First-principles data

Formula & Space group & Case & Functional & Remark & Result \\
\hline
CH2CH2OH on Mo(110) with 8.9 preadsorbed Cl atoms per nm² & - & 1.12 nm² surface supercell & RPBE//rev-vdW-DF2 & the same calculation in rev-vdW-DF2 missed its lab check on clean surfaces; the layer rearranges into a higher form than its reference, and a lower one may exist & formation energy (gas-phase references: CH4, H2O, H2) 4.36 eV; change in E_ads with respect to the pristine surface (positive = less strongly bound) 2.17 eV \\
monoclinic HfO2 & - & N interstitial complexed with substitutional Ta on the Hf site (N_i–Ta_Hf), charge +1, spin 1/2, about C1 symmetry, nucleus: O with 2 Hf at 2.07 Å and 1 Ta at 2.09 Å, 2.61 Å from the atom with the most spin & PBEsol on HSE06 geometries & this charge is never the stable one; the sign means little, as η is near 1 & oxygen-17 quadrupole coupling constant (QCC) -1.25 MHz \\
Ru(chd) adsorbed on Al/Ru-terminated RuAl(110) & - & chd: 1,3-cyclohexadiene & RPBE//rev-vdW-DF2 & the same calculation in rev-vdW-DF2 missed its lab check & ΔE_f (vs. Ru(s), CH4(g), H2(g)) 7.30 eV \\
NH2-terminated α-cristobalite SiO2(101) (4.9 NH2/nm²) & - & C atom (in C4H10AlO; bonded to 3 H and C; one of 2 alike) of the adsorbed product of the step N-H* + AlMe2(OiPr) → N-AlMe(OiPr)* + CH4, θ = 0.61 nm⁻² & r2SCAN ΔSCF on r2SCAN+rVV10 geometries & not checked against measurements; one of several forms of this termination; the surface is metastable, as it has a lower form; the product may have lower forms & C 1s core-level shift (CLS) referenced to the C atom with 3 H and one C as neighbors in an isolated AlMe2(OiPr) molecule -1.64 eV; initial-state part of the C 1s shift (relative to C bonded to 3 H and C in gaseous AlMe2(OiPr)) -0.87 eV; ΔE_FS, final-state contribution to the C 1s BE shift relative to C bonded to 3 H and C in gaseous DMAI -0.77 eV \\
SiF on Si-terminated tetragonal WSi2(112) with 16.9 preadsorbed Si atoms/nm² & - & 1.24 nm² surface supercell & r2SCAN+rVV10//rev-vdW-DF2 & the same calculation in rev-vdW-DF2 missed its lab check on clean surfaces; the surface itself rearranges; the layer rearranges into a lower form than its reference & formation energy (gas-phase references: HF, SiH4, H2) -2.10 eV; change in E_ads with respect to the pristine surface (positive = less strongly bound) -0.71 eV \\
initially bare diamond(100), with symmetric dimers (2×1), after adsorbing 11.9 HF per nm² & - & removal of one surface atom as CF4(g), surface unit cell of 1.01 nm² & r2SCAN+rVV10 & not checked against measurements; an upper bound; r2SCAN+rVV10's magnetism here may be an artefact & minimum removal energy over the sites sampled, any ligands coming from the surface 6.19 eV \\
Mg-Sn co-doped h-BN-like GaN (8.33% Mg, 8.33% Sn of cation sites), constrained to be planar & - & fully relaxed, single Ga40Mg4Sn4N48 SQS & HSE06 on r2SCAN+rVV10 geometries & this method missed its lab check & calculated electronic band gap (counting any defect levels) 2.19 eV \\
monoclinic ZrO2 & - & O vacancy complexed with substitutional Nb on the Zr site (V_O–Nb_Zr), spin-1 defect with charge -1, at the oxygen site surrounded by 4 zirconium atoms at an average of 2.21 Å, symmetry close to C1 & PBEsol on HSE06 geometries & - & total net spin on niobium atoms 1.23 electrons; total net spin on oxygen atoms 0.47 electrons; total net spin on zirconium atoms 0.31 electrons \\
single-layer CuLaP2S6 with the CuInP2S6 structure & - & with no polar displacement, on its own relaxed lattice & GGA-PBEsol & not checked against measurements & E_rel (reference: polar phase) 249.03 meV per 10-atom cell \\
the sublimation 1/2 Al2(C6H14NO)2(Me)4(s) → AlC8H20NO(g) (C6H14NO has SMILES CC(C)N([O-])C(C)C) & - & molecular crystal, space group P-1, 1 formula unit per primitive cell & r2SCAN-D4//rev-vdW-DF2 & the same calculation in rev-vdW-DF2 missed its lab check on differences between like compounds & electronic energy change on sublimation (no vibrational terms) 144.3 kJ mol⁻¹; ΔH_sub(298 K) 139.3 kJ mol⁻¹ \\
ZnO & - & Zn vacancy complexed with substitutional S on the O site (V_Zn–S_O), charge +1, spin 1/2, about C1 symmetry, nucleus: Zn with 3 O at 1.95 to 1.96 Å and 1 S at 2.42 Å, 2.42 Å from the atom with the most spin & DD-PBE0 on HSE06 geometries & the isotropic part lacks core polarization & ⁶⁷Zn isotropic hyperfine interaction A_iso -8.40 MHz; Zn-67 anisotropic HFCC A_dip (A∥ = A_iso + 2A_dip) 0.86 MHz \\
Se-substituted 3C-SiC (F-43m) at a doping level of 1.5×10²¹ atoms/cm³ (3.12% of Si lattice positions) & - & periodic doping, neutral charge state, lattice vectors held at pristine r2SCAN values, -43m symmetry at the dopant, SOC off & LAK on r2SCAN geometries & the same calculation in HSE06 missed its lab check; another form is close in energy, and other methods may prefer it; the Fermi level is uncertain & Fermi level relative to the valence band maximum 2.810 eV \\
Al3Ir & P63/mmc & free-standing 1.07 nm thick (11-20) film, 5 atomic layers & PBEsol on rescaled r2SCAN geometries & this method missed its lab check on elements' work functions & workfunction ϕ 4.63 eV \\
Al3Sc & Pm-3m, No. 221 & L1₂, (001) plane, [110] shear direction, other stresses zero & r2SCAN meta-GGA & past the first instability in r2SCAN & E_strain at shear strain γ = 24.5% 207.0 meV/atom; E_strain at shear strain γ = 28% 254.0 meV/atom; E_strain at shear strain γ = 31.5% 301.0 meV/atom; E_strain at shear strain γ = 35% 345.8 meV/atom \\
HfAl2O5 glass & - & one H2 molecule, at rest in the lowest-energy site of one cell, centered 2.3 Å from the nearest atom of the pristine glass, shortest contact H–O 2.27 Å & r2SCAN+rVV10 & a learned potential made the glass; for the intact gas, which may also react with the glass & highest harmonic vibrational wavenumber of the guest in the rigid glass 4100 cm-1; guest harm. vib. freq. (2nd highest, glass fixed) 970 cm-1; 3rd highest harmonic eigenfrequency of the guest with the glass immobilised 730 cm-1; 4th highest harmonic normal-mode frequency of the gas species with the glass network fixed 610 cm-1; 5th highest harmonic normal-mode frequency of the gas species with the glass network fixed 510 cm-1; 6th highest harmonic normal-mode frequency of the gas species with the glass network fixed 420 cm-1 \\
initially bare 4H-SiC(11-20), after adsorbing 11.2 Cl per nm² & - & 1.07 nm² cell & r2SCAN+rVV10 & a rebuilt layer, which a real surface needn't reach & mean Bader charge on the unmodified surface, lifted Si bonded to 2 added Cl 2.76 e; mean Bader charge after the modification, lifted surface Si bonded to 2 Cl of the added atoms 2.90 e; average pre-modification Si–C bond distance over the unbroken backbonds of lifted surface Si coordinated to 2 added Cl 1.764 angstrom; final mean length of the Si–C back bonds that survive modification, for surface Si lifted and bonded to 2 added Cl 1.802 angstrom \\